DFT results

With PBEsol on HSE06 bands, we obtain for n-type carriers in hexagonal GaS (remark: Along at least one direction, the mobility isn't converged; The power factor isn't converged with the carriers' mesh of wavevectors) a drift mobility at 300 K of 98 cm²/Vs, a μw (300 K) of 190 cm²/Vs, a diffusivity at 300 K of 2.5 cm²/s, a momentum relaxation time at 300 K of 29 fs, a conductivity mass (300 K) of 0.52 m_e and a total DOS mass md* at T = 300 K of 1.5 m_e.
With PBEsol+U, we obtain for YRuO3 (Pnma) a highest polar LO phonon frequency of 676 cm⁻¹.
Calculations on MnV5O12 (C2) with r2SCAN+U and HSE06 yield a 46 component of the elastic stiffness tensor in Voigt notation of -5.0 GPa.
With r²SCAN, we obtain for Ca7NbSi4O17F (Pc) a frequency ω of the strongest infrared-active mode of 961 cm⁻¹, an intensity of the strongest IR band of 1190 km/mol, a total infrared absorption intensity of 21364 km/mol and a highest polar LO phonon frequency of 1075 cm⁻¹.
With r²SCAN, we obtain for La3Ir2B2N3 (I4/mmm) a temperature coefficient of resistivity at 300 K of 0.42 % per K, an electrical resistivity at 77 K of 4.7 μΩ-cm, a lowest 8 nm nanowire resistivity among the three axes at 300 K of 58 μΩ-cm, a current-weighted electron mean free path at 300 K of 7.9 nm, a Drude lifetime τD at T = 300 K of 12 fs and a Wiedemann–Franz electronic thermal conductivity at 300 K of 19 W m⁻¹ K⁻¹.
With r²SCAN, we obtain for ordered ZnSn0.5Ge0.5P2 (I-4) (300 K) a single-grain lattice thermal conductivity κl (a axis, 100 nm grain) of 9.3 W m⁻¹ K⁻¹, a lattice thermal conductivity κL of an individual 100 nm crystallite along the b axis of 9.3 W m⁻¹ K⁻¹ and a κL ∥ c (within one 100 nm grain) of 8.3 W m⁻¹ K⁻¹.
With r²SCAN, we obtain for zircon-type ZrSiO4 a low-frequency dielectric constant of 12.4. In the lab, it shows a static permittivity of 12 (tetragonal).
With HSE, we obtain for InCl3 (C2/m) a high-frequency dielectric constant of 3.11, an index of refraction (n) of 1.76, a birefringence δ of 0.107, a sub-bandgap reflectance of 0.076 and an electronic dipole polarizability of 10.4 Å³ per formula unit.
Calculations on Sc4GeTe3 (Cmmm) with r²SCAN yield an Eliashberg coupling constant λ of 0.27, a proportion of the total e-ph coupling strength λ carried by the three lowest-lying branches of 14 %, a superconducting transition temperature of 0.00 K, an anisotropic Tc of 0.00 K, a Sommerfeld constant γ including the electron-phonon factor (1 + λ) of 12 mJ/(K² mol of formula units) and a N(EF) for both spins of 0.51 per eV per atom.
Calculations on HfTi2Ni4As4 (Pm) with HSE06 with spin–orbit coupling yield an intrinsic σ/τ along the most conductive axis at 300 K of 33 ×10¹⁸ per Ω m s, an intrinsic σ/τ along the most conductive axis at 600 K of 38 ×10¹⁸ per Ω m s, an intrinsic σ/τ along the most conductive axis at 900 K of 45 ×10¹⁸ per Ω m s, an undoped conductivity-to-relaxation-time ratio in the second most conductive principal direction at 300 K of 21 ×10¹⁸ per Ω m s, an undoped conductivity-to-relaxation-time ratio in the second most conductive principal direction at 600 K of 22 ×10¹⁸ per Ω m s and an undoped conductivity-to-relaxation-time ratio in the second most conductive principal direction at 900 K of 24 ×10¹⁸ per Ω m s.
Calculations on SrMn(PO4)2 (C2/m) with r2SCAN+U yield a net spin moment of 0.00 μ_B/atom.
Calculations on stannite Cu2HgSnSe4 (I-42m) with r2SCAN with spin–orbit coupling (remark: The undoped crystal's own electrons and holes change the coefficient by 10 μV/K or more up to 10¹⁹ per cm³ at 300 K, up to 10²⁰ at 600 K and up to 10²⁰ at 900 K, and the second set's often at heavier doping and lower temperature too. Those values, of which some even have their sign reversed, hang on the gap, and on giving electrons and holes the same relaxation time. r2SCAN can close a real gap) yield an intrinsic carrier concentration at 300 K of 3.8e+18 per cm³, an intrinsic carrier concentration at 600 K of 1.6e+19 per cm³ and an intrinsic carrier concentration at 900 K of 4.1e+19 per cm³.